{"compound": "hexagonal PdHfAs(10-10)", "space_group": "P-62m, #189", "system": "11.5 Å thin film", "method": "r2SCAN", "work function [eV]": 3.93}
{"compound": "Sr6InAl", "space_group": "I4/mmm", "system": "(100) surface, 14.3 Å film", "method": "HSE06", "work function [eV]": 2.76}
{"compound": "hexagonal Sn₂Ga₃NiY₃(10-10)", "space_group": "P-62m, #189", "system": "12.4 Å thin film", "method": "HSE03", "work function [eV]": 3.44}
{"compound": "orthorhombic iridium monoboride(100)", "space_group": "Cmcm, #63", "system": "4.0 Å thin film", "method": "PBEsol", "work function [eV]": 5.30}
{"compound": "tetragonal Ti₅Te₄(110)", "space_group": "I4/m, #87", "system": "21.4 Å thin film", "method": "HISS", "work function [eV]": 3.87}
{"compound": "tetragonal FeTi₄(101)", "space_group": "I4/m, #87", "system": "11.0 Å thin film", "method": "MS-PBEl", "work function [eV]": 3.15}
{"compound": "tetragonal GaBa₅(110)", "space_group": "P4/mmm, #123", "system": "11.7 Å thin film", "method": "r2SCAN", "work function [eV]": 2.31}
{"compound": "MgCoGa2", "space_group": "P21/c", "system": "(010) surface, 3.6 Å film", "method": "PBEsol", "remark": "doubtful", "work function [eV]": 4.13}
{"compound": "Sc3Pt2Ga3", "space_group": "P-62m", "system": "(10-10) surface, 18.3 Å film", "method": "LDA", "work function [eV]": 3.99}
{"compound": "trigonal MoW₂Ta₃(11-20)", "space_group": "P3m1, #156", "system": "4.6 Å thin film", "method": "rev-vdW-DF2", "work function [eV]": 4.94}
{"compound": "In₅Ge", "system": "(010) surface slab, roughly 8 Å in thickness, outermost In sites occupied by Ga", "method": "HSE06", "work function [eV]": 4.10}
{"compound": "tetragonal Zn₄TaZr₅(110)", "space_group": "P4/mmm, #123", "system": "4.7 Å thin film", "method": "r2SCAN+D3(BJ)", "work function [eV]": 3.75}
{"compound": "AlCu", "system": "(010) film, about 8 Å thick (on the ordered crystal's own axes)", "method": "HSE06", "work function [eV]": 4.61}
{"compound": "rhombohedral Ta₂Hf₂C₃(11-20)", "space_group": "R3m, #160", "system": "8.0 Å thin film", "method": "r2SCAN", "work function [eV]": 3.46}
{"compound": "monoclinic Sc₃AsTe(100)", "space_group": "P2₁/m, #11", "system": "19.2 Å thin film", "method": "LDA", "work function [eV]": 2.45}
{"compound": "hexagonal AgLa₂Si₃(11-20)", "space_group": "P-6m2, #187", "system": "4.2 Å thin film", "method": "HSE06", "work function [eV]": 3.37}
{"compound": "trigonal Ti₂ZrTe₆", "space_group": "P-31m, #162", "system": "2D slab, 1 monolayer", "method": "LDA", "remark": "doubtful", "work function [eV]": 5.10}
{"compound": "orthorhombic CoFe₇(110)", "space_group": "Fmmm, #69", "system": "5.9 Å thin film", "method": "r2SCAN", "remark": "doubtful", "work function [eV]": 4.89}
{"compound": "hexagonal Al₅Mn(10-10)", "space_group": "P-62m, #189", "system": "4.0 Å thin film", "method": "HSE06", "remark": "doubtful", "work function [eV]": 4.05}
{"compound": "Hf5S8Se2", "system": "neutral Hf vacancy (next to 4 S and 2 Se) in a sheet, 30-atom cell", "method": "PBEsol", "remark": "doubtful: the cell, or its vacuum, may be too small for this result", "work function [eV]": 6.35}
{"compound": "cubic AgPd₂Sb(110)", "space_group": "Fm-3m, #225", "system": "4.6 Å thin film", "method": "mBEEF", "work function [eV]": 4.45}
{"compound": "rhombohedral ZnAgPdBa(11-20)", "space_group": "R3m, #160", "system": "9.0 Å thin film", "method": "rev-vdW-DF2", "work function [eV]": 3.39}
{"compound": "cubic tellurium(001)", "space_group": "Pm-3m, #221", "system": "9.5 Å thin film", "method": "WC", "work function [eV]": 4.51, "lab value": "Te (P3121): work function 4.73 eV (thermal work function)"}
{"compound": "hexagonal InPdPtLa(11-20)", "space_group": "P-6m2, #187", "system": "4.6 Å thin film", "method": "PBEsol", "work function [eV]": 3.53}
{"compound": "AuCu2Zn", "system": "(100) film, about 8 Å thick", "method": "SG4", "work function [eV]": 4.48}
{"compound": "EuFeO3", "space_group": "Pnma", "system": "(100) surface, 5.3 Å film", "method": "PBEsol", "remark": "not the ground state", "work function [eV]": 4.65}
{"compound": "WMoGe4", "space_group": "P4/mmm", "system": "(110) surface, 7.0 Å film", "method": "PBEsol", "work function [eV]": 4.44}
{"compound": "tetragonal SnAuSb₂(110)", "space_group": "I-42d, #122", "system": "4.5 Å thin film", "method": "PBEsol+D3(BJ)", "work function [eV]": 4.68}
{"compound": "tolbachite (CuCl2)", "space_group": "C2/m", "system": "sheet, 3 layers", "method": "rev-vdW-DF2", "work function [eV]": 6.72}
{"compound": "tetragonal Al₅In(110)", "space_group": "P4/mmm, #123", "system": "10.4 Å thin film", "method": "r2SCAN", "work function [eV]": 4.22}
{"compound": "monoclinic MnTi₂Te₆", "space_group": "C2/m, #12", "system": "2D slab, 2L", "method": "HSE06", "work function [eV]": 5.04}
{"compound": "tetragonal AlHfC₂(110)", "space_group": "P4/mmm, #123", "system": "13.5 Å thin film", "method": "LDA", "work function [eV]": 4.55}